crystal, symmetry, method, formation energy [eV per atom]
cubic NaCu₃Co₄O₁₂, "Im3̄, #204", r2SCANh, -0.99
orthorhombic Cs₂TlAs₇, "P2₁2₁2₁, #19", r2SCAN+rVV10, -0.34